With r²SCAN+rVV10//rev-vdW-DF2, we obtain for SiH$_{2}$OH* → SiHOH* + H* on Ru(10-11) (remark: the same calculation in rev-vdW-DF2 missed its lab check) an E$_{TS}$ − E$_{IS}$, with the adsorbed reactant as initial state of 0.01 eV.